First-principles data

| Formula | System | Functional | Isotropic component of the boron-11 hyperfine interaction [MHz] | Dipolar hyperfine coupling T of ¹¹B (A∥ = a_iso + 2T) [MHz] | Nuclear quadrupole coupling constant of ¹¹B [MHz] | Spin-up minus spin-down electron count in the atom's Voronoi cell [electrons] |
|---|---|---|---|---|---|---|
| zinc-blende boron nitride | silicon atom occupying a boron lattice site paired with a silicon atom occupying a boron lattice site, charge +1, spin 1/2, about C2v symmetry, nucleus: B with 4 N at 1.53 to 1.58 Å, 2.55 Å from the atom with the most spin, mean of 2 alike | DD-PBE0 on HSE06 geometries | 7.98 | 1.52 | -0.51 | 0.036 |